First-principles data

With transition-state theory on rev-vdW-DF2//r2SCAN+rVV10, we obtain for the reaction CoCp2 → C10H9Co* + H* (by C-H scission; CoCp2 = bis(cyclopentadienyl)cobalt) at a full inhibitor layer of aniline (bound by aniline → C6H6N* + ½ H2; 2.0 per nm²) on bare Co(0001) surface (surface cell area 1.47 nm², p = 10 Pa) (remark: not checked against measurements; an unconfirmed saddle; the inhibitors move aside, over an unknown barrier; with estimated vibrations) a log10 of the reactive uptake coefficient at 250 °C of -5.4.
Calculations on the gas-phase ligand exchange CuCl + Zn(C2H5)2 → Cu(C2H5) + Zn(C2H5)Cl with CCSD(T)//ωB97X-D3(BJ) (remark: not checked against measurements) yield a ΔH_rxn at 298 K of -20.3 kJ/mol.
With r2SCAN on r2SCAN+rVV10 geometries, we obtain for the reaction Si-C + H2O → Si-OH + H-C of one molecule with one Si-C bond in amorphous SiCN:H dielectric whose H atomic fraction is 39% (represented by Si₃₆N₂₂C₂₈H₅₄) (attack at Si bearing 1 N and 3 C, at one 1.91 Å bond selected for a low-energy TS, leaving C attached to 4 Si with its other bonds at 99°, 102° and 108° to this one) (remark: barely checked against measurements; the glass is a bond-switching model; other bonds change too; probably about 0.2 eV too low, to judge by coupled cluster on molecules; the highest of 3 saddles) an E(TS) − E(free molecule) − E(empty glass) of 1.03 eV and an activation energy relative to the molecule's lowest-energy state next to the bond of 1.08 eV.
Calculations on the reaction CH3OH* → CH3* + OH* on Sc/Si-terminated ScSi(010) (axes c < a < b) with RPBE//rev-vdW-DF2 (remark: not checked against measurements; the program warned about an electronic state) yield a surface reaction energy ΔE, each adsorbate in its own cell of -1.81 eV.